Simulation summary

aqueous cleavage of the Ga-O bond of [Ga(H2O)5-OH2]³⁺ by water, pure water, 3 explicit water molecules added, exchange of coordinated water with solvent by r2SCAN-D4/SMD//B3LYP-D4 (remark: this method missed its lab check; continuum solvation is poor at so high a charge) => ΔGRC relative to isolated reactants (T = 25 °C) -51.0 kJ mol⁻¹, activation free energy ΔG‡ for breaking the Ga-O bond at 25 °C (referenced to infinitely separated reactants) -1.2 kJ mol⁻¹, Gibbs free energy of the product complex relative to the separated reactants at 25 °C -46.7 kJ mol⁻¹
Ru [P63/mmc], suspended (0001)-oriented film, 1.71 nm in thickness,, 8 atomic layers thick, top surface covered by an ordered nitrogen overlayer at 7.9 atoms nm⁻² by RPBE on rescaled r2SCAN geometries => DOS at EF per conductor atom 0.999 states/(eV atom)
a-ZrO2 between two TiN(001) contacts, O atom (bonded to 1 Ti at 2.07 Å and 3 Zr at 2.11 to 2.16 Å; 2.0 Å into the amorphous ZrO2 from the electrode's outer plane) in a stack by PBEsol ΔSCF on r2SCAN geometries (remark: atoms' shifts narrowly missed their lab check; one small model of the interface; the stack has a lower, rebuilt form; the oxide's binding energies are probably too high) => BE(O 1s) from the Fermi level after calibration against a single measured line 531.15 eV
gaseous RhCp(py)⁻, doublet, rearranged, anion of: (cyclopentadienyl)(pyridine)rhodium by ωB97X-D3(BJ) => distance between the rhodium and nitrogen atoms 3.621 Å
t-ZrO2 (100) slab in vacuum (P42/nmc, 8 cation layers), 1 O removed from each face of the 37 Å² slab cell with 2 F added for each one, indexed using cell edges of 3.6, 3.6 and 5.2 Å by one-shot HSE06 on r2SCAN+rVV10 orbitals and geometries (remark: not checked against measurements) => parent-crystal ΔE vs. bulk monoclinic (P21/c) 96.6 meV per cation
zirconium–tellurium neutral-atom pair in isolation, lowest state found, referenced to the free atoms by scalar-relativistic r2SCAN (remark: not checked against measurements) => energy relative to the separated atoms at R = 0.8 Å 610.0 eV, energy relative to the separated atoms at R = 0.9 Å 383.3 eV, energy relative to the separated atoms at R = 1 Å 251.9 eV
gaseous Mo(NCMe)⁻, sextet, anion of: (acetonitrile)molybdenum by B2GP-PLYP-D3(BJ)//ωB97X-D3(BJ) (remark: the quartet is spin-contaminated, so the true gap may differ much; a ground state's spin is unsure) => electronic energy gap (quartet minus sextet) 0.01 eV
Ir [Fm-3m], suspended (111)-oriented film, 1.11 nm in thickness,, [1-21] transport, 5 ML slab, 300 K by r²SCAN (remark: not checked against measurements; its moments are unsure) => conductance per unit width in the ballistic limit (Fermi energy shifted by -0.2 eV) 25.7 G₀/nm, conductance per unit width in the ballistic limit (Fermi energy shifted by -0.1 eV) 26.0 G₀/nm, conductance per unit width in the ballistic limit (Fermi energy shifted by +0.1 eV) 25.1 G₀/nm, conductance per unit width in the ballistic limit (Fermi energy shifted by +0.2 eV) 23.7 G₀/nm
zinc-blende Si0.5Ge0.5, tungsten interstitial, atomically ordered alloy, defect with charge q = 0 by r²SCAN (remark: such values missed their lab check; one k-point can split like atoms by about 0.3 eV) => Ge 2p ΔBE (initial state, defective minus perfect crystal, 6-atom average at 2.8 Å from the defect center) 0.02 eV
single Au adatom at a B-type step on Au(111) by r2SCAN+rVV10 => minimum Au distance at the step's foot 2.67 Å, AIM atomic charge at the step's foot -0.06 e, size of the Hirshfeld local spin moment at the step foot 0.00 μ_B
amorphous Si3N4, surface groups: 4.3 NH2/nm² + 4.3 NH/nm², reaction [C2H3O2]* + HfI4 → I* + [C2H3O2]HfI3 at a full inhibitor layer of acetic acid (bound by AcOH + NH2* → C2H3O2* + NH3; 4.3 per nm²), less one molecule per cell,, 1.16 nm² supercell by HSE06-D3(BJ)//r2SCAN+rVV10 (remark: not checked against measurements; its edge-sharing tetrahedra may be unusually reactive; one patch of a glass that a learned potential made; the slab has a lower form) => apparent barrier (transition state vs. separated reactants) 0.52 eV, surface reaction barrier starting from the adsorbed state 2.76 eV, adsorbed-product state energy with respect to the isolated reactants -1.10 eV, reaction energy including product desorption, relative to the separated reactants 0.03 eV
Os [P63/mmc], O_i migration by RPBE on rescaled r2SCAN geometries (remark: the same calculation in r2SCAN missed its lab check on diffusivities; reaching this path from the most stable site may cost more) => classical migration barrier in the [001] direction (no zero-point correction) 1.41 eV, activation energy for migration parallel to [001] including r2SCAN zero-point energy 1.38 eV
silver–cesium neutral-atom pair in isolation, lowest state found, referenced to the free atoms by scalar-relativistic r2SCAN (remark: not checked against measurements) => energy relative to the separated atoms at R = 2.4 Å -0.351 eV, energy relative to the separated atoms at R = 2.6 Å -1.053 eV
gaseous SnOCl2, name: dichlorooxotin by ωB97M-V//ωB97X-D3(BJ) => ΔE_relax (cation, neutral geometry → cation geometry) -0.45 eV, anion energy change on optimisation from the neutral molecule's geometry -1.41 eV
subsurface H_i beneath Al/Sc-terminated Al3Sc(111), 1.1 H atoms/nm², lowest-energy site 2.15–4.3 Å below the surface by BEEF-vdW on rescaled rev-vdW-DF2 geometries (remark: the same calculation in rev-vdW-DF2 missed its lab check on pure metals) => reaction energy ΔE for 1/2 H2(g) → absorbed H (ΔE < 0 exothermic) 0.62 eV, ΔE relative to on-surface H 0.96 eV
amorphous In-Ga-O with In:Ga = 2:1, O atom (bonded to 1 In and 2 Ga; 3.30 Å from the defect) at an O vacancy holding two H (charge +2; as one H on metal and a hydroxyl; the missing O was bonded to 4 In; nearest metals In at 2.1 Å, In at 2.2 Å, In at 2.3 Å, In at 2.6 Å and In at 3.6 Å) by r²SCAN (remark: such values missed their lab check; a learned potential made the glass) => ¹⁷O QCC (C_Q) 4.83 MHz, quadrupole asymmetry parameter η 0.26
rutile GeO2 [P42/mnm], P on Ge's site, charge +1, no free-carrier scattering, 1e20 defects/cm³, 300 K, relaxation-time approximation by HSE06 (partly with r2SCAN force constants) + T-matrix and Boltzmann transport (remark: the same calculation in r2SCAN missed its lab check on dopants that give free carriers; the defect's scattering is probably a little low) => ν at 50% cumulative κL 3.7 THz, phonon mean free path at 50% cumulative thermal conductivity 73 nm
L10 CdPt by RPBE + Boltzmann transport (remark: the same calculation in r2SCAN missed its lab check) => a-axis phonon-limited resistivity at 373 K 7.04 μΩ cm, electron-phonon resistivity at 373 K along [001] 4.05 μΩ cm, orientationally averaged phonon-limited resistivity at 373 K 5.65 μΩ cm
diamond cubic Si [Fd-3m], carbon-aluminum pair (C_i–Al_Si), charge 0, spin 1/2, about C2v symmetry, nucleus: Si with 4 Si at 2.35 to 2.36 Å, 8.95 Å from the atom with the most spin, mean of 4 alike by r2SCAN on HSE06 geometries => net unpaired spin inside the atomic Voronoi polyhedron 0.003 electrons
Pd2Si [P-62m], O atoms dispersed at random in the lattice interstices, N_defects/N_sites = 12.2/100, static ions, directional average by r2SCAN + Kubo-Greenwood on PBEsol geometries (remark: not checked against measurements; from only two cells; part may come from the host's own distortion; the lattice partly rebuilt itself on relaxing; a cell changed shape, which a film might not allow) => residual (zero-temperature) resistivity 197 μΩ cm, specific residual resistivity of the defects ρ0/c 16 μΩ cm per % of sites
amorphous In-Ga-Zn oxide (In:Ga:Zn = 3:1:1), O atom (bonded to 4 In; 3.00 Å from the defect) at interstitial H (charge -1; as a hydroxyl; nearest metals In at 2.4 Å, In at 2.5 Å, In at 2.9 Å, Ga at 2.9 Å and Ga at 3.3 Å) by r²SCAN (remark: such values missed their lab check; a learned potential made the glass; metals trap two of the electrons, and in HSE06 such forms are almost never as stable as charge +1) => ¹⁷O QCC (C_Q) 4.16 MHz, quadrupole asymmetry parameter η 0.29
the gas-phase reaction HfCl3(OiPr) → HfCl3(OH) + propene by transition-state theory on ωB97M-V//PBE0-D3(BJ) (remark: not checked against measurements) => log10 k_uni (s⁻¹) in the high-pressure limit at 200 °C -12.6, log10 k_uni (s⁻¹) in the high-pressure limit at 300 °C -8.0, log10 k_uni (s⁻¹) in the high-pressure limit at 400 °C -4.8
gas-phase protolysis NiCp2 + HCOOH → Ni(HCOO)Cp + CpH by ωB97M-V//ωB97X-D3(BJ) (remark: this method missed its lab check on activation energies) => enthalpy of activation at 298 K (triplet pathway, from separated reactants) 68.8 kJ mol⁻¹
gas-phase reaction ZrCl2(OH)2 → ZrCl2(OH) + OH by a collision-limit estimate on PBE0-D3(BJ) (remark: not checked against measurements) => log10 k∞ (s⁻¹), upper bound, 200 °C -38.8, log10 k∞ (s⁻¹), upper bound, 300 °C -29.1, log10 k∞ (s⁻¹), upper bound, 400 °C -22.2
amorphous InGaZnO4 of low density (4.75 g/cm³), In atom (neighbours O at 2.05, 2.07, 2.10, 2.18 and 2.28 Å; nearest metal Zn at 3.00 Å; 3.04 Å from the defect) at interstitial H (charge 0; as H on metal; nearest metals Zn at 1.7 Å, In at 2.6 Å, In at 2.8 Å, In at 3.0 Å and Ga at 3.2 Å) by LAK on r2SCAN geometries (remark: a learned potential made the glass; the structure isn't a minimum in HSE06; the isotropic part lacks core polarization; this form is never the stable one in HSE06) => ¹¹⁵In isotropic hyperfine coupling constant -24.4 MHz, smallest-magnitude principal value of the ¹¹⁵In hyperfine tensor -23.2 MHz, ¹¹⁵In hyperfine coupling tensor principal component (intermediate in magnitude) -23.9 MHz, largest-magnitude eigenvalue of the In-115 hyperfine matrix -26.0 MHz
rutile-phase TiO2 doped substitutionally with 1 Al in place of Ti and interstitially with 1 Li per 8 formula units, lowest-energy configuration found, relaxed to zero stress, space group P1, ideal rutile axes with a ≤ b, single domain at 0 K and constant strain by r2SCAN+rVV10 with PBEsol's Born charges and ε∞ (remark: this method missed its lab check; the cell is polar, so this may be a frozen ferroelectric's response; undoped rutile TiO2 comes out much too soft) => mean static relative permittivity 75.4, zero-frequency relative permittivity along a 54.5, static permittivity εb 70.6, total (ionic + electronic) dielectric constant in the c direction 101
As2NbNi [Pnma], geometry optimized at the r²SCAN level, axis convention b < a < c by r²SCAN => a-axis ρ₀λ figure of merit in the constant-mean-free-path approximation 23.5 ×10⁻¹⁶ Ω m², ρ₀λ product along b (constant mean free path approximation) 21.6 ×10⁻¹⁶ Ω m², c-axis ρ₀λ figure of merit in the constant-mean-free-path approximation 30.2 ×10⁻¹⁶ Ω m², resistivity × mean free path (constant MFP, based on direction-averaged conductivity) 24.6 ×10⁻¹⁶ Ω m²
amorphous Al2O3 bearing 7.2 OH per nm², with adsorbed HfF4, coverage 0.90 × 10¹⁴ cm⁻², molecular state by rev-vdW-DF2//r2SCAN+rVV10 (remark: not checked against measurements; one small patch, and a learned potential made the glass; the surface is metastable, as it has a lower form; a bond of the surface opens) => adsorbate binding energy Eb (more negative = stronger binding) -2.42 eV
Ni3Si [Pm-3m], boron interstitial, lowest-energy site, B coordinated by 6 Ni by r²SCAN => partial charge on boron from Bader analysis 0.01 e, V_Bader(B) 5.4 Å³
Si2V [P6222], (10-13) surface, outer planes as cut: Si2/V/Si2/Si at depths of 0.0/0.3/0.6/0.9 Å by RPBE//rev-vdW-DF2 (remark: not checked against measurements) => work function Φ 4.29 eV [lab value: Si2V (P6222): work function = 3.2 eV (298 K)]
AlSc [Pm-3m], aluminum vacancy by r2SCAN + dilute-defect thermodynamics (remark: this method missed its lab check on diffusion in compounds) => E_f^eff (300 °C, stoichiometric) 0.94 eV, effective formation energy at 300 °C with 0.2 at.% excess Al 1.51 eV, effective formation energy at 300 °C with 0.2 at.% excess Sc 0.53 eV
ion-pair production in the gas phase (e + GaH2I → GaH2⁺ + I⁻ + e) by CCSD(T)//ωB97X-D3(BJ) (remark: not checked against measurements) => thermochemical threshold at 0 K 7.31 eV